DFT results

Crystal, Symmetry, System, Theory, Remark, Result
trigonal CdCa2O3, "P-3m1, #164", "O-site F (next to 3 Ca and 3 Cd), 1-in-12 replacement", r2SCAN, -, optical reflectivity at a wavelength of 589 nm 9.807 %; index of refraction at 589 nm 1.911; extinction coefficient κ (λ = 589 nm) 0.043; index of refraction at 193 nm 2.085; extinction coefficient κ (λ = 193 nm) 0.833
monoclinic AlGaSe3, "C2/m, #12", "isolated sheet, 2-layer stack", MACE-MPA-0+D3(BJ) (machine-learned potential), -, cleaving energy 0.34 J m⁻²
monoclinic Ga5Ir2Ba, "C2/m, #12", -, r2SCAN, -, unit cell dimension a 11.64 Å; lattice parameter b 7.164 Å; unit-cell parameter c 4.217 Å; density ρ 8.814 g cm⁻³; mean nearest-neighbour distance 2.574 Å; mean interatomic distance between iridium and its 7 nearest neighbouring atoms 2.518 Å
orthorhombic Ru5V3, "Pbam, #55", "vanadium-site Mo (8-fold site), 1-in-12 replacement", MACE-MPA-0 (machine-learned potential), -, energy of substitution 1.04 eV
monoclinic Sn3Si13, "Cm, #8", -, r2SCAN, -, unit cell dimension a 26.11 Å; lattice parameter b 3.994 Å; unit-cell parameter c 6.935 Å
rhombohedral Cr3InMg2S8, "R-3m, #166", "Cr-site vanadium, 1-in-6 replacement", r2SCAN, not the ground state, unit cell dimension a 7.282 Å; unit-cell parameter c 18.11 Å; average bond length at the dopant site (6 nearest neighbors) 2.464 Å; atomic volume change ΔΩ/Ω_0 0.371 %
triclinic In3ZnAsTe4, "P1, #1", "Zn-site Cu, 1-in-4 replacement", SG4, doubtful: it includes the strain energy of another functional's geometry, energy of substitution 1.01 eV
orthorhombic La12AlLu2YO4, "Pmm2, #25", -, PBEsol, -, "N(E) within ~0.4 eV of E_F 0.943 states/eV per atom; E_mix (ref. YLuLa6O2 and LuAlLa6O2, both Pmma) 9.112 meV per atom"